At the r²SCAN+rVV10 on rescaled r²SCAN geometries level, interstitial S in ZrSi2 (Cmcm) (another low site, S takes a site of Si and pushes that atom out, S next to 3 Si and 4 Zr, host Si displaced off the lattice sites, 0.42 Å from the nearest ideal Si site) (remark: not checked against measurements) shows an E − E_min, E_min being r2SCAN's most stable S site (3 Si and 4 Zr neighbours, host Si off its ideal sites), without zero-point correction of 0.10 eV.
At the r2SCAN meta-GGA level, interstitial P in Mo3Si (Pm-3n) (another low site, P next to 5 Mo and 2 Si, host Mo displaced off the lattice sites, 1.22 Å from the nearest ideal Mo site) (remark: not checked against measurements) shows an E − E_min, E_min being r2SCAN's most stable P site (1 Si and 3 Mo neighbours, host Si off its ideal sites), without zero-point correction of 0.12 eV.